Formula	Space group	Case	Theory	Remark	Result
BaCa3Pd	Pm-3m	neutral Ba vacancy, 40-atom cell	r²SCAN+SOC	-	density of states within about 0.4 eV of the Fermi energy 0.850 states/eV per atom
Ta-Ru-Co-Ga compound TaRuCoGa	F-43m	neutral point defect Ta_Ga, calculated in a cell of 32 atoms	PBEsol+DMFT	-	largest local d moment surviving at long times in the paramagnet 0.786 μ_B; largest instantaneous d-electron local moment 1.547 μ_B
Ta2NbGe2	P4/mbm	(100) surface, 10.2 Å film	PBEsol	-	density of states within about 0.2 eV of the Fermi energy 0.598 states/eV per atom
CdZn5S5Se	Cm	neutral point defect V_S (site 4 of 5), calculated in a cell of 36 atoms	ωB97X	-	theoretical largest gap near E_F 6.656 eV; theoretical E_gap (HOMO-LUMO) 6.656 eV
hafnium zirconium titanium sulfide (Hf2ZrTi2S10)	C2/m	2D form, N = 2 layers	r²SCAN+D3(BJ)	-	directionally averaged hole effective mass (harmonic mean) 0.238 mₑ
TiPt5P	P4/mmm	S substituting for P, 1 in 4	HSE06	-	substitution energy 2.29 eV
La2NiPtO6	C2/m	Ga substituting for Ni, 1 in 4	HSE06	not the ground state	theoretical largest gap near E_F 2.234 eV; total magnetic moment per cell 5 μ_B; highest spin moment of any atom 1.710 μ_B
Ti-Ru-Rh-In compound TiRuRhIn	F-43m	neutral point defect Ti_In, calculated in a cell of 32 atoms	r2SCAN	-	avg. 1NN radial relaxation around the defect (+ outward, − inward) -0.097 angstrom; largest displacement of a host atom 0.117 angstrom